InCl(001) in Cmcm (t$_{film}$ = 6.8 Å) was studied in DFT-PBE, where its ionization energy equals 5.39 eV. The (110) surface of LiPS3 in C2/m (11.3 Å film) was studied in PBE0@PBE, where its calculated VBM–CBM gap equals 3.98 eV. The neutral point defect V$_{Ga}$ (site 3 of 3) in a sheet of GaTe (36-atom host supercell) was studied in DFT-PBEsol, where its calculated largest energy gap near the Fermi level equals 0.557 eV and its calculated highest occupied to lowest unoccupied eigenvalue gap equals 0.000 eV. Within MACE-MPA-0 (machine-learned potential), ordered YInSc$_{2}$Al$_{1.5}$Ga$_{0.5}$N$_{6}$ in C2 is found to have a maximum zone-centre phonon frequency ω$_{max}$ of the modelled cell of 613.6 cm^-1 and an excess enthalpy over a mechanical mixture of C2 YInSc$_{2}$Al$_{2}$N$_{6}$ and C2 YInSc$_{2}$Ga$_{2}$N$_{6}$ of -3.219 meV atom⁻¹.